When CsIO<sub>3</sub> (100) (Pmn2<sub>1</sub>, No. 31) (13.1 Å film) is calculated with r²SCAN, the EA is 2.71 eV.
When intermetallic VCo<sub>3</sub> (Pm-3m, No. 221) is calculated with r2SCAN-L, the electronic DOS in a window of about ±0.4 eV centered on the Fermi energy is 0.939 states/eV per atom.
We ran r²SCAN on intermetallic W<sub>8</sub>Ru (I4/mmm, No. 139) and found that its computed band gap is 0.00 eV.
When intermetallic Ca<sub>5</sub>Au<sub>2</sub> (C2/c, No. 15) is calculated with PET-MAD-S 1.6 (machine-learned potential), the ΔE<sub>f</sub> is -0.57 eV/atom.
We ran HSE06 on a neutral missing O atom (v<sub>O</sub>) in Ti<sub>8</sub>C<sub>4</sub>NO<sub>3</sub> (R-3m, No. 166) (32-atom cell) and found that its electronic DOS in a window of about ±0.4 eV centered on the Fermi energy is 0.286 states/eV per atom.
When Na substituting for Ba (Na<sub>Ba</sub>) in BaMgTe<sub>2</sub>O<sub>7</sub> (Ama2, No. 40) (1 in 4) is calculated with r²SCAN, the computed largest energy gap near the Fermi level is 2.672 eV and the computed electronic gap between occupied and empty levels is 0.000 eV.
We ran r²SCAN on Mg<sub>4</sub>Hg<sub>6</sub>Te<sub>5</sub>S<sub>3</sub>Se<sub>2</sub> (C2, No. 5) and found that its computed band gap is 0.45 eV.
We ran PBEsol on the (100) surface of CoCu2Al4 (C2/m) (12.5 Å film) and found that its surface energy is 1.22 J m⁻².
We ran PBEsol on the (100) surface plane of indium gallium aluminum antimonide (In<sub>2</sub>GaAl<sub>2</sub>Sb<sub>5</sub>) (I-4m2, No. 119) (8.9 Å film) and found that its computed minimum direct energy gap is 0.573 eV.
When the (11-20) surface plane of zirconium oxide (Zr<sub>2</sub>O) (P-3m1, No. 164) (8.2 Å film) is calculated with LDA, the electronic DOS in a window of about ±0.2 eV centered on the Fermi energy is 0.684 states/eV per atom.
When niobium vanadium molybdenum silicide (NbV<sub>3</sub>Mo<sub>2</sub>Si<sub>4</sub>) (Amm2, No. 38) is calculated with PBEsol, the average volume per atom is 13.8 Å^3/atom.
We ran PBEsol+SOC on a (0001) film of Ru4Co (about 11 Å thick ({111} on the underlying cubic axes)) (remark: doubtful) and found that its net magnetic moment μ is 0.22 μB/atom.
When intermetallic CuSn<sub>4</sub> (100) (P4/nbm, No. 125) (9.4 Å film) is calculated with PET-OMat-S (machine-learned potential), the surface energy is 0.50 J m⁻².
We ran HSE06 on Li substituting for Pd in CaPd4Sn2 (I4/mcm) (1 in 16) and found that its substitution energy E<sub>sub</sub> is 0.27 eV.
When Sc4S5Se (C2/m) is calculated with SevenNet-0 (machine-learned potential), the Hill shear modulus is 23.70 GPa, the Hill-averaged Young's modulus is 59.88 GPa, the ν<sub>H</sub> is 0.263, the polycrystalline longitudinal sound velocity is 4.890 km s⁻¹, the polycrystalline shear wave velocity is 2.772 km s⁻¹ and the elastic Debye temperature θ<sub>D</sub> is 324.7 K.
We ran r²SCAN on Cd substituting for Mg (Cd<sub>Mg</sub>) in intermetallic MgCuIn<sub>4</sub> (I4/mcm, No. 140) (1 in 4) and found that its length of lattice vector a is 6.929 Å, its c is 11.12 Å, its average nearest-neighbor distance at the 10-coordinate dopant site is 3.010 Å and its relative change in volume per atom is 0.317 %.
We ran PBEsol on a neutral missing Al atom (v<sub>Al</sub>) (site 2 of 2) in intermetallic Ba<sub>2</sub>Al<sub>3</sub> (P-1, No. 2) (30-atom cell) and found that its electronic DOS in a window of about ±0.4 eV centered on the Fermi energy is 0.643 states/eV per atom.
When the (110) surface of Ti4Ru5Sn (P4/mmm) (8.7 Å film) is calculated with HSE06 (remark: doubtful: it includes the strain energy of another functional's geometry), the surface energy is 2.54 J m⁻².
When the (110) surface plane of palladium phosphide (Pd<sub>4</sub>P) (I4<sub>1</sub>/a, No. 88) (3.6 Å film) is calculated with PBEsol, the electronic DOS in a window of about ±0.2 eV centered on the Fermi energy is 0.592 states/eV per atom.
We ran SG4 on intermetallic Pt<sub>2</sub>Sn<sub>3</sub> (10-11) (R-3c, No. 167) (8.3 Å film) (remark: doubtful: it includes the strain energy of another functional's geometry) and found that its surface energy is 1.04 J m⁻².
We ran BEEF-vdW on Ge substituting for Ga (Ge<sub>Ga</sub>) (12-fold site) in intermetallic ZrIrGa<sub>5</sub> (P4/mmm, No. 123) (1 in 20) and found that its substitution energy E<sub>sub</sub> is 0.58 eV.
We ran HSEsol on the (100) surface of HfS (I41md) (11.8 Å film) and found that its computed minimum direct energy gap is 0.316 eV.
When ZnHgIn<sub>8</sub>Sb<sub>8</sub>Se<sub>2</sub> (Cm, No. 8) is calculated with N12 (remark: doubtful: it includes the strain energy of another functional's geometry), the enthalpy of mixing ΔH<sub>mix</sub> from the R3m end members HgIn<sub>4</sub>Sb<sub>4</sub>Se and ZnIn<sub>4</sub>Sb<sub>4</sub>Se is -3.417 meV atom⁻¹.
We ran r²SCAN on a neutral missing O atom (v<sub>O</sub>) in Zr<sub>5</sub>N<sub>5</sub>O<sub>2</sub> (C2/m, No. 12) (36-atom cell) and found that its electronic DOS in a window of about ±0.4 eV centered on the Fermi energy is 0.154 states/eV per atom.